First-principles data

| crystal | symmetry | case | theory | remark | defect formation enthalpy ΔH_f [eV] |
|---|---|---|---|---|---|
| PtTe₂ | P3̄m1 | neutral H interstitial defect, 27-atom host supercell, Te-rich regime | rev-vdW-DF2 | doubtful: it includes the strain energy of another functional's geometry | 1.01 |